{"compound": "NaMnP", "space_group": "P4/nmm", "method": "r2SCAN shifted to the HSE06 gap", "refractive index extrapolated to infinite wavelength": 2.80, "electronic dielectric constant": 7.84, "n at 589 nm": 3.40, "long-wavelength Δn": 0.325, "refractive-index anisotropy at 589 nm": 0.658, "lowest photon energy with direct absorption coefficient α_dir ≥ 1 μm⁻¹ [eV]": 2.14}
{"compound": "CdSbAt", "space_group": "P2₁/m", "method": "r2SCAN+rVV10 shifted to the HSE06 gap", "refractive index extrapolated to infinite wavelength": 2.87, "electronic dielectric constant": 8.24, "n at 589 nm": 3.30, "long-wavelength Δn": 0.076, "refractive-index anisotropy at 589 nm": 0.275, "lowest photon energy with direct absorption coefficient α_dir ≥ 1 μm⁻¹ [eV]": 1.10}
{"compound": "KCe2N3", "space_group": "P63/mmc", "method": "r2SCAN shifted to the HSE06 gap", "refractive index extrapolated to infinite wavelength": 2.67, "electronic dielectric constant": 7.11, "n at 589 nm": 2.98, "long-wavelength Δn": 0.343, "refractive-index anisotropy at 589 nm": 0.453, "lowest photon energy with direct absorption coefficient α_dir ≥ 1 μm⁻¹ [eV]": 2.60}
{"compound": "CaSn(H2PO2)6", "space_group": "R-3", "method": "r2SCAN+rVV10 shifted to the HSE06 gap", "refractive index extrapolated to infinite wavelength": 1.61, "electronic dielectric constant": 2.59, "n at 589 nm": 1.63, "long-wavelength Δn": 0.034, "refractive-index anisotropy at 589 nm": 0.035, "Vd": 57}
{"compound": "RbGeCl₂F", "space_group": "P2₁/m", "method": "r2SCAN+rVV10 shifted to the HSE06 gap", "refractive index extrapolated to infinite wavelength": 1.67, "electronic dielectric constant": 2.78, "n at 589 nm": 1.70, "long-wavelength Δn": 0.154, "refractive-index anisotropy at 589 nm": 0.176, "Vd": 29}
{"compound": "Ba₃Al₂N₄", "space_group": "C2/c", "method": "r2SCAN shifted to the HSE06 gap", "refractive index extrapolated to infinite wavelength": 2.41, "electronic dielectric constant": 5.83, "n at 589 nm": 2.61, "long-wavelength Δn": 0.115, "refractive-index anisotropy at 589 nm": 0.171, "lowest photon energy with direct absorption coefficient α_dir ≥ 1 μm⁻¹ [eV]": 2.50}
{"compound": "La₈Si₅ON₁₄", "space_group": "P1̄", "method": "r2SCAN shifted to the HSE06 gap", "refractive index extrapolated to infinite wavelength": 2.41, "electronic dielectric constant": 5.80, "n at 589 nm": 2.51, "long-wavelength Δn": 0.037, "refractive-index anisotropy at 589 nm": 0.045, "Vd": 18}
{"compound": "Na₄BiInO₆", "space_group": "C2", "method": "r2SCAN shifted to the HSE06 gap", "refractive index extrapolated to infinite wavelength": 1.89, "electronic dielectric constant": 3.56, "n at 589 nm": 1.95, "long-wavelength Δn": 0.053, "refractive-index anisotropy at 589 nm": 0.059, "Vd": 17}